First-principles data

## bare TiSi2(001) in the C54 phase, reaction aniline → C6H6N* + H* (by C-H scission), 1.57 nm² supercell, gas pressure 10 Pa
transition-state theory on r2SCAN+rVV10 results
remark: this method missed its lab check on sticking probabilities; assumes that the H is carried off; includes a rearrangement of the surface; the slab has a lower form; with estimated vibrations
log10 of the site-normalized net reaction rate in s⁻¹ at 150 °C, with competing channels neglected: -1.7
log10 of the site-normalized net reaction rate in s⁻¹ at 250 °C, with competing channels neglected: 1.0
log10 of the site-normalized net reaction rate in s⁻¹ at 350 °C, with competing channels neglected: 2.4
log10 of the site-normalized net reaction rate in s⁻¹ at 450 °C, with competing channels neglected: 2.2